crystal; symmetry; functional; result
NH4CoPO4·H2O; Pmn21; r2SCAN+U+rVV10; "nearest neighbours (H–O) 0.98 Å; nearest neighbours (N–H) 1.03 Å; nearest neighbours (P–O) 1.52 Å; nearest neighbours (Co–O) 2.05 Å"
BaSr6Ca6; P6/mmm; r²SCAN; "nearest neighbours (Ca–Ca) 3.83 Å; nearest neighbours (Sr–Ca) 3.97 Å; nearest neighbours (Sr–Sr) 4.09 Å; nearest neighbours (Ba–Sr) 4.42 Å"
NaPdInF6; P-31c; r²SCAN; "nearest neighbours (In–F) 2.09 Å; nearest neighbours (Pd–F) 2.18 Å; nearest neighbours (Na–F) 2.32 Å"
Ba2ThS4; Pbam; r2SCAN+rVV10; "nearest neighbours (Th–S) 2.73 Å; nearest neighbours (Ba–S) 3.12 Å"
Zr2Sn; Pnma; r²SCAN; nearest neighbours (Zr–Sn) 3.00 Å
CsCd2ScBr8; C2/m; r2SCAN+rVV10; "nearest neighbours (Cd–Br) 2.52 Å; nearest neighbours (Sc–Br) 2.64 Å; nearest neighbours (Cs–Br) 3.64 Å"
Nb3In; Cmcm; r²SCAN; "nearest neighbours (Nb–Nb) 2.81 Å; nearest neighbours (Nb–In) 2.86 Å"
Fe2HfIn; Pmma; r²SCAN; "nearest neighbours (Fe–Fe) 2.42 Å; nearest neighbours (Fe–Hf) 2.58 Å; nearest neighbours (Fe–In) 2.70 Å"
Zr2NiPdSn2; Pm; r²SCAN; "nearest neighbours (Zr–Ni) 2.61 Å; nearest neighbours (Ni–Sn) 2.64 Å; nearest neighbours (Zr–Pd) 2.71 Å"
Y3AgCd3Ga2; P-62m; r²SCAN; "nearest neighbours (Cd–Ga) 2.79 Å; nearest neighbours (Ag–Cd) 2.84 Å; nearest neighbours (Y–Ag) 3.07 Å"
CaRh2B2N; I4/mmm; r²SCAN; "nearest neighbours (B–N) 1.42 Å; nearest neighbours (Rh–B) 2.19 Å; nearest neighbours (Ca–N) 2.67 Å"
Co2PdPt3; P4/mmm; r²SCAN; "nearest neighbours (Co–Pt) 2.61 Å; nearest neighbours (Pd–Pd) 2.70 Å"
Rb2KTiBr6; Pmmn; r2SCAN+U+rVV10; "nearest neighbours (Ti–Br) 2.57 Å; nearest neighbours (K–Br) 3.10 Å; nearest neighbours (Rb–Br) 3.50 Å"
U2Co2Al; P4/mbm; r²SCAN; "nearest neighbours (U–Co) 2.59 Å; nearest neighbours (Co–Al) 2.66 Å"
Mo4Cr2Zn3C3; C2/c; r²SCAN; "nearest neighbours (Cr–C) 2.01 Å; nearest neighbours (Mo–C) 2.08 Å; nearest neighbours (Cr–Zn) 2.69 Å"
BaCu2Al5; Immm; r²SCAN; "nearest neighbours (Cu–Al) 2.36 Å; nearest neighbours (Ba–Cu) 3.36 Å"
Zr4NbGa3; I4/mcm; r²SCAN; "nearest neighbours (Ga–Ga) 2.66 Å; nearest neighbours (Nb–Nb) 2.66 Å; nearest neighbours (Nb–Ga) 2.75 Å; nearest neighbours (Zr–Ga) 2.87 Å"
Mg4HfIn5; P4/mmm; r²SCAN; "nearest neighbours (Hf–In) 3.13 Å; nearest neighbours (Mg–In) 3.14 Å"
CuNiPtO4; Imma; r2SCAN+U; "nearest neighbours (Cu–O) 1.91 Å; nearest neighbours (Pt–O) 2.01 Å; nearest neighbours (Ni–O) 2.05 Å"
Cs2Th2Se5; Cmce; r2SCAN+rVV10; "nearest neighbours (Th–Se) 2.90 Å; nearest neighbours (Cs–Se) 3.60 Å"
Ti3Cu3N; Fd-3m; r²SCAN; "nearest neighbours (Ti–N) 2.09 Å; nearest neighbours (Cu–Cu) 2.42 Å"
BaCa3Rh; Pm-3m; r²SCAN; "nearest neighbours (Ca–Rh) 2.85 Å; nearest neighbours (Ba–Ca) 4.03 Å"
Mg2Pd3In5; Cmc21; r²SCAN; "nearest neighbours (Pd–In) 2.65 Å; nearest neighbours (Mg–Pd) 2.72 Å"
Na3BiCl6; C2; r2SCAN+rVV10; "nearest neighbours (Bi–Cl) 2.70 Å; nearest neighbours (Na–Cl) 2.75 Å"